DFT results

W2RuB12 in Immm by r²SCAN => R(58.4 nm) from TDDFT 35.4 %, R(30.4 nm) from TDDFT 0.78 %, TDDFT absorption depth at 58.4 nm 6.3 nm, TDDFT absorption depth at 30.4 nm 30.6 nm
Li₂Th₂Si₃ in Cmcm by LDA => R(58.4 nm) from TDDFT 2.3 %, R(30.4 nm) from TDDFT 0.65 %, TDDFT absorption depth at 58.4 nm 20.4 nm, TDDFT absorption depth at 30.4 nm 41.7 nm